Cu2Al3 in P-3m1, Cu on Al's site, the 1a Al site
functional: r²SCAN
Ω_rel (supercell size: 180 sites): -3.7 Å^3
shortest defect–Cu distance: 2.51 angstrom
QTAIM charge of the Cu defect atom: -0.16 e

Σ5 (110)/(7-10)[001] asymmetric tilt grain boundary in bcc Ta
functional: r²SCAN
remark: not checked against measurements; may depend on the cell's size
separation energy per unit area with respect to the crystal's relaxed free surfaces: 3.75 J/m²

amorphous Al2O3 with 7.2 OH per nm², reaction [CHO2]* + MoO2Cl2 → Cl* + [CHO2]MoO2Cl* at a full inhibitor layer of HCOOH (bound by HCOOH + OH* → CHO2* + H2O; 4.5 per nm²), 1.11 nm² cell, gas at 10 Pa
functional: transition-state theory on rev-vdW-DF2//r²SCAN+rVV10
remark: not checked against measurements; an unconfirmed saddle; one patch of a glass that a learned potential made; the slab has a lower form; with estimated vibrations
log k (base 10, k in s⁻¹) for the surface reaction from the adsorbed state at 400 °C: 2.3

substitutional rhodium on an tantalum site in a-Ta50Si20N30, mean over sites
functional: PBEsol on r²SCAN geometries
remark: not checked against measurements; a learned potential made the glass
substitutional defect formation energy (bulk Rh and bulk Ta reservoirs): 0.78 eV

amorphous Ta2O5 network, one H2 molecule, at one cell's lowest site, centred 2.59 Å from the nearest atom of the undisturbed glass, closest contact H to O 2.36 Å
functional: PBE0-D3(BJ) on r²SCAN+rVV10 geometries
remark: not checked against measurements; a learned potential made the glass
solution energy E_sol (gas-phase reference, negative = bound): -0.11 eV

Ni2Si in Pnma, (102) surface, outer planes as cut: Ni/Ni/Si/Si at depths of 0.0/0.5/0.7/0.8 Å, axes: 5.0 × 3.7 × 7.0 Å
functional: optB88-vdW//rev-vdW-DF2
remark: not checked against measurements
surface energy σ (at mid-range chemical potentials): 1.91 J/m²

the reaction CH3CH(CH3)NCCHNC(CH3)CH3* → CH3CH(CH3)NCCH* + CH3C(CH3)N* on Co/Si-terminated CoSi(100)
functional: rev-vdW-DF2
remark: the barrier may be too low, as DFT didn't follow the whole path
N-C separation at the saddle point for the dissociating bond: 2.32 angstrom
transition-state imaginary-mode wavenumber with immobile slab atoms, sign dropped: 27 cm⁻¹
q_ads(TS), net Bader charge: -2.09 e
ΔZPE‡ (forward): -0.11 eV

P21/c monoclinic Hf0.5Zr0.5O2 with 6.25% Y and 3.12% Ce cation-site substitution and 1.56% compensating O-site vacancies, stress-free, one quasi-random Zr15Hf14Y2CeO63 cell
functional: r²SCAN
one third of the trace of the static dielectric tensor at fixed strain: 19.1
lowest principal static κ at fixed strain: 16.4
middle eigenvalue of the static dielectric tensor at fixed strain: 19.5
highest principal static relative permittivity at constant strain: 21.3

amorphous In-Ga-Zn oxide (In:Ga:Zn = 1:1:2), H atom (neighbours Zn at 1.65 Å (which has 3 O), In at 1.90 Å (4 O); nearest O at 2.77 and 2.78 Å) at an O vacancy holding one H (charge +1; as H on metal; the missing O was bonded to 1 In and 3 Zn; nearest metals Zn at 1.8 Å, In at 2.1 Å, Zn at 2.3 Å, Zn at 2.5 Å and Zn at 3.6 Å)
functional: HSE06 on r²SCAN geometries
remark: such values missed their lab check, which had only other elements; a learned potential made the glass
C_Q (e²qQ/h) of ²H: 0.056 MHz
EFG asymmetry parameter η: 0.52

isolated Ru adatom on Cu(111) under 1.5% biaxial tensile strain
functional: PBEsol
remark: the same calculation in r2SCAN+rVV10 missed its lab check on metal adatoms
E_ads (vs. isolated atom, negative = bound): -3.889 eV

the reaction WOI4* → WOI3* + I* on Si-terminated tetragonal WSi2(112)
functional: harmonic transition-state theory on optB88-vdW//rev-vdW-DF2
remark: the same calculation in rev-vdW-DF2 missed its lab check on barriers; the surface itself rearranges
log10 of the forward rate constant in s⁻¹ at 200 °C: 11.0
log10 of the forward rate constant in s⁻¹ at 300 °C: 11.2
log10 of the forward rate constant in s⁻¹ at 400 °C: 11.4
common logarithm of the rate constant of the back reaction in s⁻¹ per site, at 300 °C and unit coverages: 2.6
log10 of the reactive sticking coefficient at 300 °C: 0.0

hydroxylated monoclinic HfO2(-111) surface (2.3 terminal OH/nm², 2.3 bridging OH/nm²), C atom (bonded to 2 H, C and S) of intact adsorbed BuSH, coverage 0.76 per nm²
functional: r²SCAN on r²SCAN+rVV10 geometries
Bader effective charge of carbon in the ground state: -0.06 e
C Bader charge (core-hole state, incl. hole charge): -1.07 e
screening electrons gained by the adsorbate with the core hole (Bader count, which overstates charge transfer): 0.14